We ran sX-LDA on hexagonal AlSb (P6<sub>3</sub>/mmc) and found that its electronic density of states near the Fermi level (within about 0.4 eV) is 0.309 states/eV per atom. We ran MACE-MPA-0 (machine-learned potential) on monoclinic HfFeIr<sub>2</sub>Co<sub>2</sub>AlGa (Pm) (m/n superlattice, m = 2, n = 2) and found that its bulk modulus K is 210 GPa. When rhombohedral NbSe<sub>2</sub> (R-3m) is calculated with HSE06+D3(BJ), the formation energy is -0.92 eV per atom. We ran RPA@r2SCAN on hexagonal Al<sub>2</sub>AsP (P-6m2) (m/n superlattice, m = 1, n = 1) and found that its formation energy is -0.41 eV per atom. We ran GGA-PBEsol on tetragonal CoInSn (P4/nbm) (m/n superlattice, m = 2, n = 2) and found that its computed energy gap is 0.00 eV. When ZrNb2N (P4/nmm) is calculated with GGA-PBEsol, the electronic density of states near the Fermi level (within about 0.4 eV) is 0.780 states/eV per atom. When trigonal SrPb<sub>2</sub> (P-3m1) is calculated with vdW-DF2, the formation energy is -0.42 eV per atom. We ran GGA-PBEsol on tetragonal La<sub>2</sub>Rh<sub>4</sub>Si<sub>4</sub>ON (P4/nmm) (m/n superlattice, m = 2, n = 2) and found that its formation energy is -1.36 eV per atom.